Formula, Space group, System, Method, Lattice parameter c [Å], ρ_calc [g/cm^3], Average nearest-neighbor distance [Å], Minimum first-shell coordination distance d_min of Al [Å], Distance from aluminum to the furthest atom in its first coordination sphere [Å], out-of-plane strain ε⊥ for the (100) orientation [%]
tetragonal AlCuV, P4/nmm, -1% biaxial strain in the (100) plane, DFT (r2SCAN), 8.351, 5.974, 2.502, 2.535, 3.101, 1.073